At the G0W0@ωB97X-D3(BJ)//ωB97X-D3(BJ) level, gaseous Ti(vinyl)4 (name: tetravinyltitanium) (remark: not checked against measurements) shows a vertical ionization energy from occupied level 13 (counted from the HOMO, degenerate levels as one) of 24.0 eV.